Crystal  Functional  Calculated Eg^dir [eV]
kesterite copper zinc tin sulfide  HSEsol  1.239